{"compound": "V2Cr3Si3", "space_group": "Ibam", "system": "(010) surface", "method": "r²SCAN", "surface formation energy [J/m²]": 2.08}
{"compound": "BiOS", "space_group": "I4/mmm", "system": "(101)-oriented surface", "method": "r2SCAN+D4", "surface formation energy [J/m²]": 0.57}
{"compound": "GaMg3Ni2", "space_group": "Fd-3m", "system": "(100)-oriented surface, non-spin-polarized", "method": "r²SCAN", "surface formation energy [J/m²]": 1.40}
{"compound": "Fe13Si3", "space_group": "Pm-3m", "system": "(310) surface", "method": "r²SCAN", "surface formation energy [J/m²]": 2.36}
{"compound": "SrRu3O9", "space_group": "P21/m", "system": "(11-1) surface", "method": "r²SCAN", "surface formation energy [J/m²]": 0.74}
{"compound": "ordered Ga0.25Al0.75Sb", "space_group": "P-43m", "system": "(310)-oriented surface", "method": "r2SCAN+rVV10", "surface formation energy [J/m²]": 0.84}
{"compound": "thortveitite-type Mn2O7V2", "system": "(31-1)-oriented surface", "method": "r2SCAN+U", "surface formation energy [J/m²]": 0.70}
{"compound": "BeCu2SiTe4", "space_group": "I-4", "system": "(100)-oriented surface", "method": "r²SCAN", "surface formation energy [J/m²]": 0.64}
{"compound": "CuCd2GaTe4", "space_group": "I-42m", "system": "(102) surface", "method": "r²SCAN", "surface formation energy [J/m²]": 0.31}
{"compound": "Pb4Bi2Te7", "space_group": "R-3m", "system": "(0001) surface", "method": "r2SCAN+rVV10", "surface formation energy [J/m²]": 0.15}
{"compound": "ordered SbTe0.5S2.5", "space_group": "Cmcm", "system": "(130)-oriented surface", "method": "r2SCAN+rVV10", "remark": "perhaps lowered by a distortion", "surface formation energy [J/m²]": 0.16}
{"compound": "Na7LiSr8Mn8H48", "space_group": "Cm", "system": "(1-10) surface", "method": "r²SCAN", "remark": "may be polar", "surface formation energy [J/m²]": 0.40}
{"compound": "In2SnTe", "space_group": "I-42d", "system": "(110)-oriented surface", "method": "r²SCAN", "surface formation energy [J/m²]": 0.38}
{"compound": "MoSi2-type Au2Al", "space_group": "I4/mmm", "system": "(213) surface", "method": "r²SCAN", "remark": "perhaps lowered by a distortion", "surface formation energy [J/m²]": 0.99}
{"compound": "CI3Th2", "space_group": "C2/m", "system": "(20-1)-oriented surface", "method": "r2SCAN+D4", "surface formation energy [J/m²]": 0.10}
{"compound": "F5NaZn2", "space_group": "Cmcm", "system": "(100)-oriented surface", "method": "r2SCAN+rVV10", "surface formation energy [J/m²]": 0.58}
{"compound": "Sr2Ga2O5", "space_group": "Pbca", "system": "(100) surface", "method": "r²SCAN", "surface formation energy [J/m²]": 1.04}
{"compound": "CrNaO6Si2 pyroxene", "system": "(100)-oriented surface", "method": "r2SCAN+U", "surface formation energy [J/m²]": 1.41}
{"compound": "Gd2Te5", "space_group": "Cmcm", "system": "(010)-oriented surface", "method": "r2SCAN+rVV10", "surface formation energy [J/m²]": 0.18}
{"compound": "PdPt3", "space_group": "I4/mmm", "system": "(111)-oriented surface", "method": "r²SCAN", "surface formation energy [J/m²]": 1.83}
{"compound": "Ca3O9Si2Sn", "space_group": "P21/c", "system": "(10-1)-oriented surface", "method": "r²SCAN", "surface formation energy [J/m²]": 1.12}
{"compound": "Rh6Ti5V", "space_group": "Immm", "system": "(001)-oriented surface", "method": "LDA", "surface formation energy [J/m²]": 2.57}
{"compound": "orthorhombic La2O7Ti2", "space_group": "Cmc21", "system": "(010)-oriented surface", "method": "r2SCAN+rVV10", "surface formation energy [J/m²]": 0.86}
{"compound": "Mo7SnW24", "space_group": "Fm-3m", "system": "(211)-oriented surface", "method": "r²SCAN", "surface formation energy [J/m²]": 3.45}
{"compound": "Hf2OZr", "space_group": "Cc", "system": "(31-1)-oriented surface", "method": "r²SCAN", "surface formation energy [J/m²]": 2.03}
{"compound": "Hf3O8Si", "space_group": "I-42m", "system": "(112)-oriented surface", "method": "r²SCAN", "surface formation energy [J/m²]": 1.66}
{"compound": "Cl4FU", "space_group": "I4/m", "system": "(310)-oriented surface", "method": "r2SCAN+rVV10", "surface formation energy [J/m²]": 0.11}
{"compound": "Se5Ti", "space_group": "Cmcm", "system": "(041)-oriented surface", "method": "r2SCAN+rVV10", "surface formation energy [J/m²]": 0.25}
{"compound": "Al32Sb16AsP15", "space_group": "I-4", "system": "(121) surface", "method": "r²SCAN", "surface formation energy [J/m²]": 0.88}
{"compound": "Ag2SnTe3", "space_group": "Imm2", "system": "(011)-oriented surface", "method": "r2SCAN+rVV10", "surface formation energy [J/m²]": 0.35}
{"compound": "HfO4Sn", "space_group": "Cmmm", "system": "(010)-oriented surface", "method": "r²SCAN", "surface formation energy [J/m²]": 1.40}
{"compound": "AcZn", "space_group": "Pm-3m", "system": "(210)-oriented surface", "method": "r²SCAN", "surface formation energy [J/m²]": 0.91}